[DFT-r2SCAN] AcNaSe2 [R-3m]: density = 5.55 g/cm³, energy above competing phases = -30 meV/atom, cohesive energy = 4.43 eV/atom
[RPBE] InNiY [P-62m], (11-21) facet: adsorption energy of N by RPBE = -0.98 eV
[our DFT code (LDA, charged gate)] H|Ge2Si1|H at −0.48% strain with 25×10¹² electrons per cm²: gate voltage = 2.76 V, capacitance-equivalent thickness = 1.67 nm
[HSE06+D3] KLiNb2O6 [P4mm]: volume = 12.4 Å³ per atom
[DFT-r2SCAN] PtSi53 [R3m]: density = 2.57 g/cm³, cohesive energy = 4.68 eV/atom, states at Fermi level = 0.117 per eV per atom
[DFT-PBE] PtTi [Cmcm], (111) facet: surface energy = 1.64 J/m²
[DFT-r2SCAN] Ba2O6RhTa [P4/mmm]: net magnetic moment = 0.00 μB per atom
[VASP (PBEsol, Makov-Payne)] Al22Ga26N48:Sn at a strain of −1%: (+/−) depth = -0.271 eV, correlation energy U = 0.625 eV, optical ionisation energy = 0.950 eV